Simulation summary

When SrMg2Bi2 (P-3m1) is calculated with DFT (PBEsol) (remark: without LO-TO splitting), the highest zone-center phonon frequency is 226 cm-1.
We ran DFT-LDA on MgCuSn (F-43m, no. 216) (remark: without LO-TO splitting) and found that its highest zone-center phonon frequency is 238 cm-1.
We ran DFT (PBEsol) on iridium trifluoride (R-3c, no. 167) (remark: without LO-TO splitting) and found that its highest zone-center phonon frequency is 572 cm-1.
We ran DFT (PBE) on L12 Ni<sub>3</sub>Ge (Pm-3m, no. 221) (remark: without LO-TO splitting) and found that its highest zone-center phonon frequency is 281 cm-1.
When NbMo<sub>3</sub> (P4/mmm, no. 123) is calculated with r2SCAN meta-GGA (remark: without LO-TO splitting), the highest zone-center phonon frequency is 270 cm-1.
We ran DFT (PBEsol) on double perovskite barium indium tantalate (remark: without LO-TO splitting) and found that its highest zone-center phonon frequency is 816 cm-1.
We ran GFN1-xTB (tight binding) on CaF2-type cobalt disilicide (+2% [110] uniaxial strain, lateral dimensions fixed) (remark: without LO-TO splitting) and found that its highest zone-center phonon frequency is 323 cm-1.
When rock-salt TaC (Fm-3m) is calculated with SevenNet-l3i5 (machine-learned potential) (remark: without LO-TO splitting), the highest zone-center phonon frequency is 495 cm-1.